Simulation summary

Crystal, Theory, Remark, Result
non-crystalline SiO2-K2O (molar ratio 93.6:6.4), r2SCAN with HSE06's shift, a learned potential made the glass, computed Tauc gap 7.20 eV; refractive index at 633 nm 1.467
non-crystalline Hf0.85Lu0.09Sr0.06O0.76N0.76, r2SCAN with HSE06's shift, a learned potential made the glass, computed Tauc gap 3.29 eV; refractive index at 633 nm 2.441
non-crystalline Ge44S30Sb26, r2SCAN with HSE06's shift, "a learned potential made the glass; this method failed a lab check: Tauc gap, between like materials", computed Tauc gap 0.438 eV
amorphous La36Hf35Zr29 oxide, r2SCAN with HSE06's shift, a learned potential made the glass, computed Tauc gap 5.42 eV; refractive index at 633 nm 2.085